DFT results

Q: What does DFT-PBE give for hexagonal SnGe₂ in P6/mmm?
A: The average volume per atom is 22.1 Å3/atom.